DFT results

With rev-vdW-DF2, we obtain for the elementary step CH₃C(CH)(CH₃)NH₂* + O* → CH₃C(C)(CH₃)NH₂* + OH* on Ru(0001) (remark: this method missed its lab check) a reaction barrier referenced to the separately adsorbed reactants of 1.39 eV.
Calculations on the elementary step CH₂CC* + O* → CHCC* + OH* on Mo(321) with optB88-vdW//rev-vdW-DF2 (remark: the same calculation in rev-vdW-DF2 missed its lab check) yield a reaction barrier referenced to the separately adsorbed reactants of 1.52 eV.
Calculations on the reaction Rh(EtCp)(chd)* + O* → Rh(cyclo[C(CHCH3)CHCHCHCH])(chd)* + OH* on Rh(111) (chd: 1,3-cyclohexadiene) with r2SCAN+rVV10//rev-vdW-DF2 (remark: the same calculation in rev-vdW-DF2 missed its lab check; the slab's lower magnetic state isn't used) yield a reaction barrier referenced to the separately adsorbed reactants of 1.12 eV.